Computed values

Q: What does r2SCAN give for LaSnF7 (P2_1, no. 4)?
A: The field gradient Vzz (La) is -7.73 ×10²¹ V/m², the field gradient's asymmetry (La) is 0.97, the quadrupole coupling size (La) is 38.5 MHz, the highest NQR line (La) is 7.42 MHz, the field gradient Vzz (Sn) is -1.35 ×10²¹ V/m² and the field gradient's asymmetry (Sn) is 0.97.

Q: What does r²SCAN+rVV10 give for Ba2LaAlTe5 (Cmc2_1, no. 36)?
A: The field gradient Vzz (La) is 0.92 ×10²¹ V/m², the field gradient's asymmetry (La) is 0.57, the quadrupole coupling size (La) is 4.59 MHz, the highest NQR line (La) is 0.950 MHz, the field gradient Vzz (Al) is -1.44 ×10²¹ V/m² and the field gradient's asymmetry (Al) is 0.19.

Task: estimate the r2SCAN result for Ag5AsS5 (C2/m, no. 12).
Answer: field gradient Vzz (As) 2.52 ×10²¹ V/m², field gradient's asymmetry (As) 0.41, quadrupole coupling size (As) 18.9 MHz and highest NQR line (As) 9.72 MHz

Task: estimate the r²SCAN+rVV10 result for LiAg2AsSe4 (I-4).
Answer: field gradient Vzz (Li) -0.04 ×10²¹ V/m², field gradient's asymmetry (Li) 0.00, quadrupole coupling size (Li) 0.039 MHz, highest NQR line (Li) 0.019 MHz, field gradient Vzz (As) -0.101 ×10²¹ V/m² and field gradient's asymmetry (As) 0.00

Task: estimate the r2SCAN result for NaBaFe4As4 (Cmmm, no. 65).
Answer: field gradient Vzz (Na) 0.44 ×10²¹ V/m², field gradient's asymmetry (Na) 0.01, quadrupole coupling size (Na) 1.10 MHz, highest NQR line (Na) 0.549 MHz, field gradient Vzz (Ba) -5.10 ×10²¹ V/m² and field gradient's asymmetry (Ba) 0.17

Q: What does r²SCAN+U give for RbCeIn2Cl6 (R3, no. 146)?
A: The field gradient Vzz (Rb) is 2.73 ×10²¹ V/m², the field gradient's asymmetry (Rb) is 0.00, the quadrupole coupling size (Rb) is 8.81 MHz and the highest NQR line (Rb) is 4.41 MHz.

Task: estimate the r2SCAN result for Pd8BiAs2 (P-1).
Answer: field gradient Vzz (Bi) 32.4 ×10²¹ V/m², field gradient's asymmetry (Bi) 0.68, quadrupole coupling size (Bi) 331 MHz, highest NQR line (Bi) 53.0 MHz, field gradient Vzz (As) -5.03 ×10²¹ V/m² and field gradient's asymmetry (As) 0.14

Q: What does r2SCAN give for Zr4Co3Cu (Pmm2, no. 25)?
A: The field gradient Vzz (Cu) is 4.98 ×10²¹ V/m², the field gradient's asymmetry (Cu) is 0.40, the quadrupole coupling size (Cu) is 26.5 MHz and the highest NQR line (Cu) is 13.6 MHz.

Task: estimate the r2SCAN result for Ba2PdIrO6 (C2/m).
Answer: field gradient Vzz (Ba) 10.4 ×10²¹ V/m², field gradient's asymmetry (Ba) 0.04, quadrupole coupling size (Ba) 59.3 MHz and highest NQR line (Ba) 29.7 MHz

Task: estimate the r2SCAN result for Nb3PSe3 (P6_3/m, no. 176).
Answer: field gradient Vzz (Nb) -2.90 ×10²¹ V/m², field gradient's asymmetry (Nb) 0.49, quadrupole coupling size (Nb) 22.4 MHz, highest NQR line (Nb) 3.66 MHz, field gradient Vzz (P) -0.20 ×10²¹ V/m² and field gradient's asymmetry (P) 0.00

Task: estimate the r²SCAN+rVV10 result for Zn4InSe5 (R3m, no. 160).
Answer: field gradient Vzz (In) -5.85 ×10²¹ V/m², field gradient's asymmetry (In) 0.00, quadrupole coupling size (In) 109 MHz and highest NQR line (In) 18.2 MHz

Q: What does r2SCAN give for VRhPd (I4mm)?
A: The field gradient Vzz (Pd) is 4.99 ×10²¹ V/m², the field gradient's asymmetry (Pd) is 0.06, the quadrupole coupling size (Pd) is 79.6 MHz and the highest NQR line (Pd) is 23.9 MHz.

Q: What does r2SCAN give for Ag2Zn (I4/mmm, no. 139)?
A: The field gradient Vzz (Ag) is 1.68 ×10²¹ V/m², the field gradient's asymmetry (Ag) is 0.00, the field gradient Vzz (Zn) is -1.11 ×10²¹ V/m², the field gradient's asymmetry (Zn) is 0.00, the quadrupole coupling size (Zn) is 3.27 MHz and the highest NQR line (Zn) is 0.980 MHz.

Q: What does r2SCAN give for Ni5Cu6Zn (Cmmm)?
A: The field gradient Vzz (Zn) is -0.29 ×10²¹ V/m², the field gradient's asymmetry (Zn) is 0.11, the quadrupole coupling size (Zn) is 0.864 MHz and the highest NQR line (Zn) is 0.259 MHz.

Q: What does r²SCAN+U give for CrV(P2O7)2 (P1)?
A: The field gradient Vzz (Cr) is 0.67 ×10²¹ V/m², the field gradient's asymmetry (Cr) is 0.45, the quadrupole coupling size (Cr) is 2.43 MHz, the highest NQR line (Cr) is 1.26 MHz, the field gradient Vzz (V) is -3.19 ×10²¹ V/m² and the field gradient's asymmetry (V) is 0.51.

Q: What does r2SCAN give for CaCoAgP (P4/nmm, no. 129)?
A: The field gradient Vzz (Ca) is -1.73 ×10²¹ V/m², the field gradient's asymmetry (Ca) is 0.00, the quadrupole coupling size (Ca) is 1.71 MHz, the highest NQR line (Ca) is 0.367 MHz, the field gradient Vzz (Co) is -1.50 ×10²¹ V/m² and the field gradient's asymmetry (Co) is 0.01.

Task: estimate the r²SCAN+U result for Rb2UCl4F2 (C2/m, no. 12).
Answer: field gradient Vzz (Rb) 1.96 ×10²¹ V/m², field gradient's asymmetry (Rb) 0.71, quadrupole coupling size (Rb) 6.33 MHz, highest NQR line (Rb) 3.42 MHz, field gradient Vzz (Cl) 3.82 ×10²¹ V/m² and field gradient's asymmetry (Cl) 0.70

Q: What does r²SCAN+U give for Na2FeReO6 (R-3, no. 148)?
A: The field gradient Vzz (Na) is 0.89 ×10²¹ V/m², the field gradient's asymmetry (Na) is 0.00, the quadrupole coupling size (Na) is 2.23 MHz, the highest NQR line (Na) is 1.12 MHz, the field gradient Vzz (Fe) is 0.45 ×10²¹ V/m² and the field gradient's asymmetry (Fe) is 0.02.

Task: estimate the r2SCAN result for Zr2Ti5Co2Rh (P4/mbm, no. 127).
Answer: field gradient Vzz (Zr) -5.39 ×10²¹ V/m², field gradient's asymmetry (Zr) 0.11, quadrupole coupling size (Zr) 22.9 MHz, highest NQR line (Zr) 6.86 MHz, field gradient Vzz (Co) 8.17 ×10²¹ V/m² and field gradient's asymmetry (Co) 0.11

Q: What does r²SCAN+rVV10 give for Rb3CeSm3S8 (R-3m, no. 166)?
A: The field gradient Vzz (Rb) is -5.53 ×10²¹ V/m², the field gradient's asymmetry (Rb) is 0.37, the quadrupole coupling size (Rb) is 17.8 MHz, the highest NQR line (Rb) is 9.12 MHz, the field gradient Vzz (Ce) is 7.40 ×10²¹ V/m² and the field gradient's asymmetry (Ce) is 0.00.

Q: What does r²SCAN+U give for Ag2Co2GeO6 (C2/m, no. 12)?
A: The field gradient Vzz (Ag) is 10.4 ×10²¹ V/m², the field gradient's asymmetry (Ag) is 0.46, the field gradient Vzz (Co) is -1.25 ×10²¹ V/m², the field gradient's asymmetry (Co) is 0.25, the quadrupole coupling size (Co) is 12.7 MHz and the highest NQR line (Co) is 2.70 MHz.

Task: estimate the r²SCAN+U result for KNiAsO4·H2O (Pmn2_1, no. 31).
Answer: field gradient Vzz (K) -1.44 ×10²¹ V/m², field gradient's asymmetry (K) 0.38, quadrupole coupling size (K) 2.10 MHz, highest NQR line (K) 1.07 MHz, field gradient Vzz (Ni) -1.18 ×10²¹ V/m² and field gradient's asymmetry (Ni) 0.01

Q: What does r²SCAN+rVV10 give for K2CuVTe4 (Fddd, no. 70)?
A: The field gradient Vzz (Te) is -9.85 ×10²¹ V/m² and the field gradient's asymmetry (Te) is 0.83.

Q: What does r²SCAN+U give for FeInTeO6 (P4_2nm, no. 102)?
A: The field gradient Vzz (Te) is -2.53 ×10²¹ V/m² and the field gradient's asymmetry (Te) is 0.49.